HfSnS4(110) surface (No. 74), 7.7 Å slab by vdW-DF -> VBM depth below vacuum 6.1 eV
MoSeTe (P3m1), sheet, 3 layers by HSE06@PBE (remark: doubtful) -> VBM depth below vacuum 5.1 eV
3C-SiC(110) surface, 9.2 Å film with H-terminated surfaces by DFT (PBE) -> VBM depth below vacuum 5.1 eV
PTeAsSe2 (No. 8), ultrathin sheet, 1L nanosheet by PBE+D3(BJ) (remark: doubtful: the k-points may have missed a band edge, or a crossing of bands) -> VBM depth below vacuum 4.6 eV
BiSbSe3, ultrathin sheet by DFT-LDA -> VBM depth below vacuum 5.9 eV
α-quartz GeO2(0001) surface, 5.7 Å slab by DFT (PBE) -> VBM depth below vacuum 8.3 eV
GeC, ultrathin sheet by DFT-LDA -> VBM depth below vacuum 5.1 eV
BiSbSeTe2 (R3m), sheet, 1 layer by r2SCAN+D3(BJ) (remark: doubtful) -> VBM depth below vacuum 5.1 eV